Simulation summary

compound, space group, system, method, result
trigonal Na2SrS2, "P-3m1, no. 164", -, PET-OMat-S (machine-learned potential), volume 25.1 Å³ per atom
Y2Co3RuSi2Ge2, Pmm2, 1 + 1 superlattice, MGGAC, density of states within about 0.4 eV of the Fermi level 0.521 states/eV per atom; spin polarisation near the Fermi level 15.68 %